{"compound": "adsorbed H2Se on TMS-capped α-cristobalite SiO2(101), 2.4 O-TMS/nm² and 2.4 OH/nm²", "system": "0.61 intact molecules per nm²", "method": "RPBE-D3//r2SCAN+rVV10", "remark": "not checked against measurements; one of several forms of this termination", "adsorption energy (negative if bound) [eV]": -0.39}